DFT results

r2SCAN+rVV10 gives the thallium tungsten bromide Tl3W2Br9 (space group P-3m1, no. 164) a cell volume per atom of 30 Å³/atom.

DFT-r2SCAN gives the nickel rhodium hydride Ni4RhH4 (space group I4/m, no. 87) a mass density of 8.78 g/cc, a formation energy with respect to competing phases of 49 meV per atom, an E_coh per atom of 3.68 eV/atom and a DOS(E_F) of 0.79 per eV per atom.